DFT results

GGA-PBE predicts that the neutral point defect v_Mn in Mn2GaAl2Ge in No. 99 (pure-element reservoirs, 24-atom supercell) has an E_form of 1.36 eV.
rSCAN predicts that the (001) surface of AlN in Fm-3m (4.0 Å film) has an electron affinity of 1.67 eV. Experimentally, AlN (P63mc) has an electron affinity of 1.9 eV.
r²SCAN predicts that GeBiInTe4 in No. 160 (remark: doubtful: it includes the strain energy of another functional's geometry) has a ΔE_f of -0.21 eV atom⁻¹.
GGA-PBEsol predicts that Na2BaNBr in No. 123 has a near-Fermi-level density of states (DOS, window half-width ≈ 0.4 eV) of 0.254 states/eV per atom.
LDA gives GeSn3PO7 in No. 1 (near configuration) (remark: doubtful: it includes the strain energy of another functional's geometry) a defect–defect interaction energy (negative if attractive) of -2.215 eV.
GGA-PBEsol gives Li substituting for Na in NaMo3Se3 in P63/m (1 in 4) a substitution energy of 0.28 eV.
r²SCAN predicts that In substituting for Ga (next to 3 As and 1 P) in GaAlPAs in P3m1 (1 in 8) has a substitution energy of 0.49 eV.
HSE06@PBE predicts that a (100)-oriented surface of Ga2AlAs3 in No. 44 (6.0 Å thick film) has a VBM depth below vacuum of 5.49 eV.
GGA-PBE predicts that TaSbO4F2 in I-42m has a theoretical electronic band gap of 1.73 eV.
r2SCAN+D3(BJ) gives the point defect Bi_Te in moncheite (platinum ditelluride) (substituted fraction x = 1/18) a near-Fermi-level density of states (DOS, window half-width ≈ 0.4 eV) of 0.318 states/eV per atom.
HSE03 predicts that In3Al3Ga2As8 in No. 6 has a theoretical electronic band gap of 1.45 eV.
WC gives a (311)-oriented surface of elemental magnesium (Mg) in No. 225 (8.1 Å thick film) a work function φ of 3.69 eV. In experiments on Mg (P63/mmc), the work function is 3.7 eV (in vacuum).